r2SCAN gives Rb replacing Na in NaMgLaWO6 (C2/m, no. 12) (1 in every 4 substituted) a lattice constant a of 7.817 Å, a lattice constant b of 7.883 Å, a lattice constant c of 7.935 Å, a mean distance from the doped site to its 4 nearest neighbours of 2.762 Å and a change in volume per atom of 1.742 %.